Crystal, Case, Theory, Remark, Result
the reaction SiHCl3* → SiCl3* + H* on Ru(0001), -, harmonic transition-state theory on r2SCAN+rVV10//rev-vdW-DF2, the same calculation in rev-vdW-DF2 missed its lab check on barriers; it probably has a faster way to split; the saddle is mainly another motion than the bond's breaking, "log10 k_fwd (s⁻¹) at 200 °C 10.2; log10 k_fwd (s⁻¹) at 300 °C 10.6; log10 k_fwd (s⁻¹) at 400 °C 10.8; log10 of the reverse rate coefficient in s⁻¹ per surface site at 300 °C, for unit coverages of the reacting species -8.7; log10 of the fraction of gas-phase collisions with the surface that lead to reaction at 300 °C 0.0"
MoCl5* → MoCl4* + Cl* on Mo(110) already carrying 10.7 × 10¹⁴ Si adatoms/cm², 1.12 nm² cell, harmonic transition-state theory on rev-vdW-DF2, "this method missed its lab check on clean surfaces' barriers; an adsorbed state may be short-lived; it may split as it lands; no saddle, as the path falls straight to the products; may be too fast, as any rise to the separated fragments isn't counted", log10 k_fwd (s⁻¹) at 200 °C 11.6; log10 k_fwd (s⁻¹) at 300 °C 11.7; log10 k_fwd (s⁻¹) at 400 °C 11.7